Simulation summary

Compound & Space group & Theory & Result \\
\hline
BaRh₂Zn & Pmmn & r2SCAN & rhodium site moment 0.17 μB \\
Nd3Ni13B2 & P6/mmm & r2SCAN & 450 nm reflectance 56 %; 550 nm reflectance 61 %; 633 nm reflectance 63 %; 650 nm reflectance 63 % \\